First-principles data

crystal	space group	system	method	remark	result
amorphous In-Ga-Zn oxide (In:Ga:Zn = 1:3:6)	-	O atom (neighbours Ga at 1.83 Å (which has 4 O), Zn at 1.97 Å (4 O), Zn at 2.10 Å (4 O), Zn at 2.25 Å (5 O); 2.92 Å from the defect) at an O vacancy (charge +1; the missing O was bonded to 1 Ga and 3 Zn; nearest metals Zn at 1.7 Å, Zn at 1.7 Å, Zn at 2.5 Å, Ga at 2.8 Å and Zn at 3.1 Å)	DFT (r2SCAN)	a learned potential made the glass; this form is never the stable one in HSE06	net s spin on the atom (in its PAW sphere) 0.006 electrons; net p spin on the atom (in its PAW sphere) 0.035 electrons
clean (110) facet of W	-	reaction HfCp(NMe2)3 → Hf(C5H5)(NMe2)2* + NMe2* (HfCp(NMe2)3 = (cyclopentadienyl)tris(dimethylamido)hafnium) at a full inhibitor layer of ethanethiol (bound by EtSH → C2H5S* + ½ H2; 6.1 per nm²), less one molecule per cell,, surface cell area 1.48 nm²	optB88-vdW//r2SCAN+rVV10	not checked against measurements; from a constrained structure, not a true saddle; the inhibitors move aside, over an unknown barrier	transition-state energy (relative to the separated reactants) 2.83 eV; activation barrier (from the adsorbed state) 3.41 eV; shift of the transition-state energy by the inhibitor (inhibited less uninhibited surface, each at its best site) 5.06 eV
TiN (titanium(III) nitride)	Fm-3m	constant hydrostatic P = 4 GPa, tension ∥ [111], other σ_ij relaxed, σ and ε referenced to the state under P alone	DFT (r2SCAN)	past the first instability in r2SCAN	transverse strain (perpendicular to the load and to [1-10], at 47.5% tensile strain) -5.3 %
NiSi (nickel monosilicide)	Pnma	aluminum-on-silicon substitution	RPBE	not checked against measurements	formation energy relative to that of Al's most stable site (extreme Ni-rich limit, where a native defect costs no energy) 0.00 eV; formation energy relative to that of Al's most stable site (extreme Si-rich limit, where a native defect costs no energy) 0.43 eV; formation energy relative to that of Al's most stable site (chemical potentials midway between their two extremes) 0.00 eV
amorphous HfO2 with 6.7 OH per nm²	-	reaction Hf(NEtMe)4 → HfC12H32N4(H)* (in which the surface's O-H bond parts, with what it took from the surface in brackets; Hf(NEtMe)4 = tetrakis(ethylmethylamido)hafnium) at a full inhibitor layer of butanethiol (bound by BuSH + OH* → C4H9S* + H2O; 3.3 per nm²), 1.19 nm² cell, gas at 10 Pa	transition-state theory on r2SCAN+rVV10	not checked against measurements; from a constrained structure, not a true saddle; one patch of a glass that a learned potential made; the product can fall back, so it assumes a further step that takes 1 s; the top may be a constrained point on the way into the layer; with estimated vibrations	log10 of the net rate per site in s⁻¹, ignoring competing reactions (150 °C) -3.9; log10 of the net rate per site in s⁻¹, ignoring competing reactions (250 °C) -6.1; log10 of the net rate per site in s⁻¹, ignoring competing reactions (350 °C) -8.4
gaseous MoCpBr2	-	name: dibromo(cyclopentadienyl)molybdenum	binary-encounter-Bethe (BEB) theory on Hartree-Fock orbitals with an ωB97M-V threshold	not checked against measurements; Hartree-Fock's electronic state may differ from DFT's	peak total electron-impact ionization cross section 22.6 Å²; electron energy at the peak of the ionization cross section 68 eV
reaction step from MoF5* and AlH2* to MoF4* and AlH2F* on the Mo(110) facet	-	-	r2SCAN+rVV10//rev-vdW-DF2	the same calculation in rev-vdW-DF2 missed its lab check	activation barrier from the separately adsorbed reactants 0.38 eV
Hf3Ir5B2	P4/mbm	r2SCAN structure	r2SCAN with spin–orbit coupling	-	mean Fermi velocity 7.62 ×10⁵ m/s
the second intermediate in the aqueous cleavage of the Si-O bond of Si(OSiH3)F2-OSiH3 (a cluster model of SiO2) by HO2⁻ (keeping its O-O bond)	-	3 further explicit waters, etchant at 1 mol/L, associative path; at this point: adduct	B3LYP-D4/C-PCM	-	Si-O distance (bond to the leaving group) 1.737 Å
otherwise clean Si(001)-(2×1) surface	-	reaction PCl2* → PCl* + Cl* (decomposition of an adsorbed fragment; the group's Cl moves to a surface Si atom that is two bonds from its site, and its P atom bonds to a surface Si atom that is two bonds from its site) at the two atoms of one dimer (Si-PCl2 and Si-Cl), 2.36 nm² supercell	r2SCAN+rVV10	a bare dimer is flat rather than buckled in some state	zero-point correction to the activation barrier -0.02 eV; zero-point correction to the reaction energy 0.02 eV
C54-titanium disilicide	-	pair made of a vacancy on the titanium sublattice and a manganese-on-titanium substitution, in the lowest-energy configuration along its migration path	DFT (PBEsol)	a rival form or path lies close; not checked against measurements	lowest principal value of the elastic dipole (positive if it expands the crystal) -14.7 eV; middle principal value of the elastic dipole (positive if it expands the crystal) -12.4 eV; highest principal value of the elastic dipole (positive if it expands the crystal) -8.6 eV
gas-phase silylation Rh(acac)3 + SiH4 → Rh(SiH3)(acac)2 + Hacac	-	Hacac: acetylacetone (enol), acac: acetylacetonate	r2SCAN-D4//ωB97X-D3(BJ)	not checked against measurements; part of the path wasn't followed, so the barrier may be higher	activation enthalpy at 298 K (from separated reactants, singlet path) 100.0 kJ/mol
gaseous Ru(EtCp)(dmpd)	-	10 Pa in 100 Pa of N2, dmpd: 2,4-dimethylpentadienyl	unimolecular rate theory on PBE0-D3(BJ)	the same calculation in ωB97M-V missed its lab check on main-group rates	log10 of an upper bound on the total one-step unimolecular decomposition rate in s⁻¹ (100 °C) -26.7; log10 of an upper bound on the total one-step unimolecular decomposition rate in s⁻¹ (200 °C) -16.9; log10 of an upper bound on the total one-step unimolecular decomposition rate in s⁻¹ (300 °C) -10.5; log10 of an upper bound on the total one-step unimolecular decomposition rate in s⁻¹ (400 °C) -6.1; temperature at which an upper bound on the total one-step unimolecular decomposition rate reaches 0.01 s⁻¹ 525 °C
gaseous FeF(CO)2	-	name: dicarbonylfluoroiron	PBE0-D3(BJ)//ωB97X-D3(BJ)	a ground state's spin is unsure	electronic energy of the doublet relative to the quartet 0.27 eV
amorphous 2:1:2 indium-gallium-zinc oxide	-	O atom (bonded to 1 In and 2 Ga; to 2 In and 2 Ga without the defect; 2.87 Å from the defect) at an O vacancy holding one H (charge +1; as H on metal; the missing O was bonded to 1 In, 1 Ga and 2 Zn; nearest metals Zn at 2.0 Å, Zn at 2.0 Å, Ga at 2.2 Å, In at 2.9 Å and Zn at 3.1 Å)	DFT (r2SCAN)	such values missed their lab check; a learned potential made the glass; includes a lasting rearrangement of the glass	quadrupole coupling C_Q of ¹⁷O 4.67 MHz; field-gradient asymmetry η 0.22
InGaZnO4 (indium gallium zinc oxide)	P2/m	pair made of a vacancy on the oxygen sublattice and a lithium-on-zinc substitution, cation-ordered structure, O site coordinated by 3 In + 1 Zn, average distance 2.12 Å, total magnetic moment 0 μB for q = +1 and 1 μB for q = 0, metastable configuration for q = +1	HISS	one charge is never the lowest (negative U)	mass-weighted displacement ΔQ between the charge states (+1/0) 4.42 amu^½ Å; largest displacement of an atom between the charge states (+1/0) 0.21 Å
clean (0001) facet of Ru	-	bis(ethylcyclopentadienyl)ruthenium adsorbed on a full inhibitor layer of benzenethiol (bound by PhSH → C6H5* + S* + ½ H2; 1.9 per nm²), surface cell area 1.57 nm²	transition-state theory on r2SCAN+rVV10	not checked against measurements; with estimated vibrations	Arrhenius activation energy of molecular desorption (250 °C) 0.80 eV; log10 of the prefactor of molecular desorption in s⁻¹ (250 °C) 18.2; log10 of the rate constant of molecular desorption in s⁻¹ (150 °C) 8.7; log10 of the rate constant of molecular desorption in s⁻¹ (250 °C) 10.5; log10 of the rate constant of molecular desorption in s⁻¹ (350 °C) 11.7
gas-phase dissociative electron attachment e⁻ + NiF(dmamp) → Ni(dmamp)⁻ + F	-	dmamp: 1-dimethylamino-2-methyl-2-propoxo	ωB97M-V//ωB97X-D3(BJ)	not checked against measurements; a ground state's spin is unsure	thermochemical threshold energy at 0 K 5.03 eV
AbC-AbC-stacked parallel PtS2 bilayer	-	sites labeled bottom to top, uppercase for anions and lowercase for cations	DFT (LDA)	not checked against measurements	computed band gap 0.62 eV
amorphous In-Ga-Zn oxide (In:Ga:Zn = 5:1:3)	-	O atom (bonded to 1 In, 1 Ga and 2 Zn; to 1 Ga and 2 Zn without the defect; 2.37 Å from the defect) at an O vacancy holding two H (charge 0; as two H on metals; the missing O was bonded to 3 In and 1 Ga; nearest metals Ga at 1.9 Å, In at 2.3 Å, In at 2.3 Å, In at 2.4 Å and In at 3.5 Å)	DFT (r2SCAN)	not checked against measurements; a learned potential made the glass; with the core hole its sign may differ	initial-state O 1s binding-energy shift (relative to its element's mean in the defect-free film) -0.01 eV; initial-state O 1s binding-energy shift (relative to the same atom without the defect) 0.27 eV
Pca2_1 HfO2:(La,Ce) with 6.25% La and 3.12% Ce on the cation sublattice and 1.56% charge-compensating V_O on the O sublattice	-	zero stress, single Hf29La2CeO63 SQS, lowest-energy unconstrained switching path found, 32 f.u. reversed	r2SCAN+rVV10	the saddle is unconfirmed	volume per cation site (at the transition state) 34.00 Å³; computed band gap (at the transition state) 2.40 eV
volume diffusion of H in fcc Rh	-	-	RPBE	the same calculation in r2SCAN missed its lab check	activation energy including any defect formation 0.37 eV
gas-phase dissociative ionization e⁻ + AlMe → Al⁺ + CH3 + 2 e⁻	-	-	r2SCAN-D4//ωB97X-D3(BJ)	not checked against measurements	thermochemical threshold energy at 0 K 8.96 eV
W vacancy in freestanding monolayer 2H-WTe2	-	-	rev-vdW-DF2	such values missed their lab check	transition level above valence band (-1/-2) 1.41 eV; transition level below conduction band (-1/-2) -0.31 eV; transition level relative to the vacuum level (-1/-2) -3.49 eV
reaction CuO(dmap)* → Cu(dmap)* + O* on Cu(111)	-	dmap: 1-dimethylamino-2-propoxide	rev-vdW-DF2	this method missed its lab check; the saddle has no imaginary mode on a rigid slab	activation barrier from the adsorbed reactant 0.27 eV
the Σ3 (11-1)/(-1-15)[1-10] asymmetric tilt grain boundary in fluorite NiSi2	-	-	PBEsol + Landauer transport	the same calculation in r2SCAN missed its lab check on pure metals' clean boundaries	specific resistance 2.57 fΩ m²; mean electron reflection probability (incident from the (11-1) grain) 61.8 %; mean electron reflection probability (incident from the (-1-15) grain) 58.4 %; Landauer conductance per area 0.2340 ×10¹⁵ S/m²
an O vacancy with added S near the interface of amorphous Al2O3 on bixbyite In2O3(001)	-	0.1 Å into the amorphous Al2O3 from interface 1	HISS	one site in one model; a nearby site is lower; a lower state of another sort isn't counted; a lower structure may be missing; not checked against measurements	binding energy (positive if bound) relative to a free S atom (charge +2 before and after) 1.31 eV; binding energy (positive if bound) relative to a free S atom (Fermi level at the VBM of bixbyite In2O3) 1.31 eV; binding energy (positive if bound) relative to a free S atom (Fermi level at mid-gap of bixbyite In2O3) 1.31 eV
O at an interstitial site in amorphous In-Ga-Zn oxide (In:Ga:Zn = 4:1:1 at. ratio)	-	site relaxing to an O–O peroxide dimer in the 0 charge state, with neighbors Zn at 2.04 Å and In at 2.20 and 2.46 Å on one end, In at 2.10 and 2.35 Å on the other	HISS	a learned potential made the glass; not checked against measurements, and a related check on crystals missed; a single hole may be bound too weakly; one site in one model	effective correlation energy U -1.02 eV
SiGe (F-43m) with Ga replacing 3.12% of the Ge atoms (7.3×10²⁰ cm⁻³)	-	non-SOC calculation, ordered alloy host at its undoped r2SCAN lattice constants, periodic neutral impurity array	HSE06 on r2SCAN geometries	not checked against measurements	Fermi level below the valence band edge 0.289 eV; Fermi level below the conduction band edge 1.309 eV
gas-phase reaction SiCl3OH → SiCl2O + HCl	-	-	transition-state theory on ωB97M-V with Lindemann falloff	this method missed its lab check on main-group rates; the saddle lies below the separated products	log10 of the rate constant in s⁻¹ (300 °C, in 100 Pa of N2) -10.1
B1 ZnO	-	stress-free, space group Fm-3m, pseudocubic axes a ≤ b ≤ c	DFT (LDA)	the same calculation in r2SCAN+rVV10 missed its lab check	soft-mode frequency along a 248 cm-1; soft-mode frequency along b 248 cm-1; soft-mode frequency along c 248 cm-1; soft-mode share of the ionic permittivity along a 1; soft-mode share of the ionic permittivity along b 1; soft-mode share of the ionic permittivity along c 1
an O vacancy holding one H in amorphous In-Zn oxide (In:Zn = 1:2)	-	Fermi level at the conduction band minimum, against ½O2 and ½H2	hybrid DFT (HSE06)	a learned potential made the glass; not checked against measurements	standard deviation over sites of the formation energy (charge +1) 0.27 eV